Computed values

1. a-SiO2 with an OH site density of 4.1 sites/nm², tris(dimethylamino)(methyl)silane adsorbed, 1.45 nm² periodic slab model: r²SCAN+rVV10 (remark: not checked against measurements; one patch of a glass that a learned potential made; the slab has a lower form) adsorption energy for molecular (undissociated) adsorption, negative if favorable -1.27 eV
2. clean TiN(100) surface, MoO2Cl2 adsorbed on a full inhibitor layer of pyrrole (bound by pyrrole → C4H4N* + ½ H2; 3.9 per nm²), 1.78 nm² periodic slab model: optB88-vdW//r²SCAN+rVV10 (remark: not checked against measurements; the inhibitors move aside, over an unknown barrier) adsorption energy for molecular (undissociated) adsorption, negative if favorable -1.97 eV
3. bare Cu(100) slab, HfCl4 adsorbed on a full inhibitor layer of aniline (bound by aniline → C6H6N* + ½ H2; 3.9 per nm²), 1.01 nm² periodic slab model: r²SCAN+rVV10 (remark: not checked against measurements) adsorption energy for molecular (undissociated) adsorption, negative if favorable -0.64 eV
4. bare Ru(0001), HfCl4 adsorbed, 1.01 nm² cell: RPBE//r²SCAN+rVV10 (remark: not checked against measurements) adsorption energy for molecular (undissociated) adsorption, negative if favorable -0.60 eV
5. amorphous Al2O3 with 7.2 OH per nm², aniline adsorbed, 1.11 nm² cell: r²SCAN+rVV10 (remark: not checked against measurements; one patch of a glass that a learned potential made; the slab has a lower form) adsorption energy for molecular (undissociated) adsorption, negative if favorable -1.44 eV
6. amorphous Si3N4 with surface densities of 4.3 NH2 and 4.3 NH per nm², bis(ethylcyclopentadienyl)ruthenium adsorbed on a full inhibitor layer of HCOOH (bound by HCOOH + NH2* → CHO2* + NH3; 4.3 per nm²), 1.16 nm² periodic slab model: r²SCAN+rVV10 (remark: not checked against measurements; one patch of a glass that a learned potential made; the slab has a lower form) adsorption energy for molecular (undissociated) adsorption, negative if favorable -1.10 eV
7. bare W(110) slab, bis(ethylcyclopentadienyl)ruthenium adsorbed on a full inhibitor layer of acetylacetone (enol) (bound by Hacac → C5H7O2* + ½ H2; 2.7 per nm²), less one molecule per cell,, 1.48 nm² periodic slab model: rev-vdW-DF2//r²SCAN+rVV10 (remark: not checked against measurements) adsorption energy for molecular (undissociated) adsorption, negative if favorable -1.23 eV
8. bare Mo(110) slab, MoCl5 adsorbed on a full inhibitor layer of pyridine (bound by pyridine → C5H4N* + ½ H2; 4.6 per nm²), less one molecule per cell,, 1.54 nm² periodic slab model: r²SCAN+rVV10 (remark: not checked against measurements; the adsorbed precursor is ionized, so this holds only at about one per cell) adsorption energy for molecular (undissociated) adsorption, negative if favorable -2.58 eV
9. a-HfO2 with an OH site density of 6.7 sites/nm², (3-aminopropyl)triethoxysilane adsorbed, 1.19 nm² periodic slab model: optB88-vdW//r²SCAN+rVV10 (remark: not checked against measurements; one patch of a glass that a learned potential made) adsorption energy for molecular (undissociated) adsorption, negative if favorable -2.16 eV